First-principles data

Compound; Symmetry; Case; Theory; Remark; Result
C30H20; P-1; 1 GPa; HSE06+D3; -; computed band gap 2.10 eV
Cr6C5; C2/m; -; DFT (r2SCAN); without LO-TO splitting; highest zone-center phonon 914 cm⁻¹